hybrid DFT (HSE06) predicts that a substitutional N at the Si dangling-bond site (three C neighbours) near the interface between Al₂O₃ and 4H-SiC(0001) (depth 0.9 Å in the 4H-SiC, Al₂O₃ on Si-face (0001), interface 1) (remark: one site in one model) has a length of the shortest bond formed by the N atom, with C, charge state -1 of 1.498 angstrom, an IAO-based partial atomic charge on N at total charge -1 of -0.31 e and a highest Hirshfeld atomic spin density, on N, q = -1 of 0.56 μB.